trigonal Al2GaAsSb2 (11-20) in P3m1, 6.4 Å thick film by DFT (PBEsol) → electron affinity 4.70 eV